Calculated properties

r2SCAN gives the Hf2Se3(1 0 0) surface (#11) (12.7 Å film) a work function of 4.21 eV.
LDA gives a (010) film of WPt3Ni (about 14 Å thick (on the ordered crystal's own axes), with Ir for the outermost Pt) a work function of 4.67 eV.
optPBE-vdW predicts that the WPt8(0 0 1) surface (#139) (7.8 Å film) has a work function of 5.65 eV.
r2SCAN+SOC predicts that the Nb3Si2(1 0 0) surface (#127) (6.7 Å film) has a work function of 4.27 eV.